When a neutral Te-on-Ir antisite in La7Ir2Te2 (space group Imm2) (33-atom cell, from the pure elements) is calculated with r2SCAN meta-GGA, the E_form is -1.2 eV.

When a neutral H self-interstitial in HK3Te (space group Pm-3m) (40-atom cell, from the pure elements) is calculated with AM05 (remark: doubtful: it includes the strain energy of another functional's geometry), the E_form is 1.6 eV.

We ran DFT (PBEsol) on a neutral In vacancy (site 5 of 6) in In2PSb (space group Pm) (24-atom cell, from the pure elements) and found that its E_form is 2.6 eV.

We ran TM on a neutral N interstitial in monoclinic V6C5 (space group C2/m) (33-atom cell, V-rich) (remark: doubtful: it includes the strain energy of another functional's geometry) and found that its E_form is -0.3 eV.

We ran DFT (PBEsol) on a neutral missing Al atom (site 1 of 5) in Ag3Al5 (space group P4mm) (32-atom cell, Al-rich) (remark: doubtful) and found that its E_form is 0.8 eV.

We ran r2SCAN meta-GGA on a neutral missing Zn atom in Ca2Pd3Zn (space group R-3m) (24-atom cell, from the pure elements) and found that its E_form is 1.8 eV.

When a neutral S vacancy (site 4 of 5) in Mo3SnS5Se3 (space group P3m1) (36-atom cell, from the pure elements) is calculated with r2SCAN+D3(BJ) (remark: doubtful: the cells may differ in a second way, such as a distortion that only some of them made, so their differences needn't come from the stated change), the E_form is -0.7 eV.

We ran r2SCAN+SOC on a neutral P antisite on the Pd site in P2Pd2Zr (space group P-3m1) (30-atom cell, from the pure elements) and found that its E_form is 2.0 eV.